Calculated properties

CN$_3$Nb$_2$Ti$_2$ [I4/mmm] was studied in MS2 (remark: doubtful: it includes the strain energy of another functional's geometry), where its mixing energy relative to TiNbN$_2$ and TiNbC$_2$ in the P4/mmm structure equals -25.71 meV atom⁻¹.
Within LDA, the (111) surface of CaF2-type cobalt disilicide (12.4 Å film) is found to have a DOS near E$_F$ (about ±0.2 eV) of 0.535 states/eV per atom.
Within PBE, neutral antisite Se on the W sublattice in NbSe$_4$W [P$\bar{6}$m2] (under -2.4% of biaxial strain in the (0001) plane, 24-atom cell) is found to have a DOS near E$_F$ (about ±0.4 eV) of 0.575 states/eV per atom.
Rb2KCrF6 [Fm-3m, #225] was studied in AM05, where its highest spin magnetic moment among all atomic sites equals 2.753 μ_B.
A two-dimensional (2D) nanosheet of S$_4$SnZr [P2/m] (2 layers) was studied in r2SCAN+D3(BJ), where its energy of cleavage equals 0.32 J m⁻².
Within PBEsol, the (100) surface of ordered Ga$_{0.2}$Al$_{0.8}$As [Imm2] (4.1 Å film) is found to have an electron affinity χ of 3.73 eV.
Within HSEsol, S$_2$SeZn$_3$ [R3m] is found to have a calculated smallest direct gap of 2.697 eV.
Within PBE, the (110) surface of thortveitite-type Cd2As2O7 [C2/m] (5.6 Å film) is found to have a mean nearest-neighbour (NN) spacing of 1.816 Å, an extent of the slab's atomic coordinates along the surface normal of 4.491 Å and a shortest interatomic distance of 1.708 Å.
Within LDA, a N substitutional on S (site 1 of 3) in Pb$_2$S$_6$Ti [P$\bar{3}$m1] (4.17% N) is found to have a calculated highest occupied to lowest unoccupied eigenvalue gap of 0.000 eV.
Within PBE, a neutral As vacancy in Ta5As4 [I4/m] (27-atom cell) is found to have a DOS near E$_F$ (about ±0.4 eV) of 0.394 states/eV per atom.
Ta substituting for W (site 3 of 3) in W5Ge2Si8 [C2/m] (20% Ta) was studied in optB88-vdW, where its DOS near E$_F$ (about ±0.4 eV) equals 0.226 states/eV per atom.
The (001) surface of AsCo$_2$SbSe$_2$ [P2$_1$] (11.6 Å film) was studied in PBEsol, where its electron affinity χ equals 4.63 eV.
An Al substitutional on Ge (site 2 of 2) in GeSi$_2$ [P3m1] (1 in 8) was studied in PBEsol (remark: doubtful), where its total spin magnetic moment of the cell equals 0.000 μ_B and its highest spin magnetic moment among all atomic sites equals 0.000 μ_B.
The (010) surface of magnesium metavanadate (MgV$_2$O$_6$) [C2/m] (6.9 Å film) was studied in PBE, where its surface formation energy equals 0.35 J m⁻².
Within HSE06, the (010) surface of AsIn$_3$P$_2$ [Imm2] (19.2 Å film) is found to have a calculated smallest direct gap of 1.258 eV.
Within PET-MAD-S 1.6 (machine-learned potential), Cs2PdCl6 [Fm-3m] is found to have a ΔH$_f$ of -1.46 eV per atom.